MAB phase AlB2Mo2 / AM05 (remark: doubtful: it includes the strain energy of another functional's geometry) / formation energy from the elements -0.5 eV atom⁻¹